| Formula | Space group | System | Method | Remark | Result |
|---|---|---|---|---|---|
| gallium antimonide (GaSb) | No. 216 | [100] compression with full transverse and shear relaxation | DFT (r2SCAN) | - | ε_trans (⊥ load, ⊥ [010]) at ε_axial = −0.8% 0.2 %; ε_trans (⊥ load, ⊥ [010]) at ε_axial = −2% 0.6 %; ε_trans (⊥ load, ⊥ [010]) at ε_axial = −4% 1.3 %; ε_trans (⊥ load, ⊥ [010]) at ε_axial = −6% 2.0 %; ε_trans (⊥ load, ⊥ [010]) at ε_axial = −8% 2.8 %; ε_trans (⊥ load, ⊥ [010]) at ε_axial = −10% 3.6 % |
| iridium monosilicide (IrSi) | No. 62 | isostructural with MnP, axes chosen so that b < a < c, pulled parallel to [001], only the axial stress nonzero | DFT (r2SCAN) | - | ε_trans along [100] at ε_axial = +15% -1.7 %; ε_trans along [100] at ε_axial = +17.5% -2.0 %; ε_trans along [100] at ε_axial = +18.8% -2.2 %; ε_trans along [100] at ε_axial = +20% -2.4 % |
| trinickel aluminide (Ni3Al) | No. 221 | L1_2 phase, under uniaxial tensile stress along [110] | DFT (PBEsol) | - | strain perpendicular to both the pulling direction and [001] at 1% axial extension 0.1 %; strain perpendicular to both the pulling direction and [001] at 2.5% axial extension 0.3 %; strain perpendicular to both the pulling direction and [001] at 5% axial extension 0.7 %; strain perpendicular to both the pulling direction and [001] at 6.2% axial extension 1.1 %; strain perpendicular to both the pulling direction and [001] at 7.5% axial extension 1.4 %; strain perpendicular to both the pulling direction and [001] at 10% axial extension 2.3 % |
| rhodium silicide (RhSi) | No. 198 | B20 structure, uniaxial tension along [100] | DFT (r2SCAN) | - | strain perpendicular to both the pulling direction and [010] at 6.2% axial extension -1.9 %; strain perpendicular to both the pulling direction and [010] at 7.5% axial extension -2.1 % |
| copper(I) iodide (CuI) | No. 216 | under uniaxial tension along [100], all other stress components relaxed | DFT (r2SCAN) | past the first instability in r2SCAN | strain perpendicular to both the pulling direction and [010] at 30% axial extension -8.4 %; strain perpendicular to both the pulling direction and [010] at 32.5% axial extension -8.7 %; strain perpendicular to both the pulling direction and [010] at 35% axial extension -9.0 %; strain perpendicular to both the pulling direction and [010] at 37.5% axial extension -9.3 %; strain perpendicular to both the pulling direction and [010] at 40% axial extension -9.5 %; strain perpendicular to both the pulling direction and [010] at 42.5% axial extension -9.7 % |
| tin disulfide (SnS2) | No. 164 | 1T polytype, uniaxial tension along [2-1-10], all other stress components relaxed | r2SCAN+rVV10 | - | ε_trans along [01-10] at ε_axial = +15% -3.6 % |
| ruthenium (Ru) | No. 225 | under uniaxial tension along [110], all other stress components relaxed | DFT (r2SCAN) | - | ε_trans along [001] at ε_axial = +1% -0.5 %; ε_trans along [001] at ε_axial = +2.5% -1.2 % |
| Ge | P63/mmc | hexagonal-diamond structure, in tension along [0001], other stresses relaxed | DFT (r2SCAN) | - | strain perpendicular to both the pulling direction and [2-1-10] at 15% axial extension -1.0 %; strain perpendicular to both the pulling direction and [2-1-10] at 17.5% axial extension -1.1 %; strain perpendicular to both the pulling direction and [2-1-10] at 20% axial extension -1.2 %; strain perpendicular to both the pulling direction and [2-1-10] at 22.5% axial extension -1.2 % |
| molybdenum (Mo) | No. 229 | ordered La-for-Mo substitution (1 per 16 Mo sites), Mo15La (Pm-3m), neutral cell, [100] uniaxial tension with lateral and shear stresses relaxed | DFT (r2SCAN) | - | strain perpendicular to both the pulling direction and [010] at 1% axial extension -0.2 %; strain perpendicular to both the pulling direction and [010] at 2.5% axial extension -0.6 %; strain perpendicular to both the pulling direction and [010] at 5% axial extension -1.1 %; strain perpendicular to both the pulling direction and [010] at 7.5% axial extension -1.7 %; strain perpendicular to both the pulling direction and [010] at 8.8% axial extension -2.0 %; strain perpendicular to both the pulling direction and [010] at 10% axial extension -2.3 % |